When ZnSiN₂ [R-3m] (-1% (0001) biaxial strain) is calculated with SevenNet-l3i5 (machine-learned potential), the energy relative to the unstrained cell is 3.874 meV/atom and the mean in-plane stress, positive in tension is -7.139 GPa.

When BaSrTiZrO6 [F-43m] (-0.8% biaxial strain in the (001) plane) is calculated with rigid-ion Morse (force field), the energy relative to the unstrained cell is 1.622 meV/atom and the mean in-plane stress, positive in tension is -2.458 GPa.

When Li₂PdIn [F-43m] (-2% axial strain in the [111] direction) is calculated with DFT-PBEsol (remark: doubtful: it includes the strain energy of another functional's geometry), the energy relative to the unstrained cell is -1.079 meV/atom.

When RuNiSi₂ [P2₁] (+1.6% (100) biaxial strain) is calculated with PET-OMat-S (machine-learned potential), the energy relative to the unstrained cell is 6.508 meV/atom and the mean in-plane stress, positive in tension is 5.113 GPa.

We ran r2SCAN+rVV10 on Ti₃Al [P6₃/mmc] (+0.5% axial strain in the [0001] direction) and found that its energy relative to the unstrained cell is 0.264 meV/atom and its uniaxial stress, positive in tension is 0.965 GPa.

We ran SevenNet-0 (machine-learned potential) on Y₃Ir₂Ga₂Sb₂ [C2/m] (+1% axial strain in the [001] direction) and found that its energy relative to the unstrained cell is 0.407 meV/atom and its uniaxial stress, positive in tension is 0.615 GPa.

We ran PBE+D3(BJ) on BiSb₃SeTe₅ [R3m] (-3% axial strain in the [1-100] direction) and found that its energy relative to the unstrained cell is 4.640 meV/atom and its uniaxial stress, positive in tension is -1.575 GPa.

When BaAg₂S₂ [P-3m1] (+1.5% (10-10) biaxial strain) is calculated with MACE-MPA-0 (machine-learned potential), the energy relative to the unstrained cell is 3.059 meV/atom and the mean in-plane stress, positive in tension is 1.304 GPa.

We ran MACE-MPA-0 (machine-learned potential) on MnCoNi₆ [P4/mmm] (-2% axial strain in the [001] direction) and found that its energy relative to the unstrained cell is 2.436 meV/atom and its uniaxial stress, positive in tension is -3.370 GPa.

When SiGe [Cm] (-2% (010) biaxial strain) is calculated with PET-MAD-S 1.6 (machine-learned potential), the energy relative to the unstrained cell is 8.587 meV/atom and the mean in-plane stress, positive in tension is -3.371 GPa.

We ran DFT-PBE on Pb₂TiSnO₆ [Amm2] (shear strain of +2.25% between the [001] and [010] directions) and found that its energy relative to the unstrained cell is 1.005 meV/atom and its shear stress is 1.075 GPa.

When InGa₂P₃ [I-4m2] ((110) in-plane biaxial strain of +2.25%, no out-of-plane cell relaxation) is calculated with PET-OMat-S (machine-learned potential), the energy relative to the unstrained cell is 10.76 meV/atom and the mean in-plane stress, positive in tension is 3.193 GPa.